At the DFT (LDA) level, ordered WS$_{1.25}$Te$_{0.75}$ (Pm, monoclinic) (at 1 GPa) (remark: doubtful: the gap is so narrow that the bands may be inverted) shows a m$_e$* of 0.42 mₑ.

According to DFT (LDA), MnPbTe$_2$ (C2/m, monoclinic) (on the lattice of CaMnTe2) has a highest spin magnetic moment among all atomic sites of 4.549 μB.

According to MACE-MPA-0 (machine-learned potential), zinc-blende HgSe (F-43m) (on the lattice of CdSe) has an incompressibility of 44 GPa. As measured, unstrained HgSe (F-43m) has a bulk modulus of 53.8 GPa.

According to DFT (PBE), In$_2$ScYN$_4$ (P2/m, monoclinic) (remark: doubtful: it includes the strain energy of another functional's geometry) has a formation energy per atom of -0.7 eV per atom.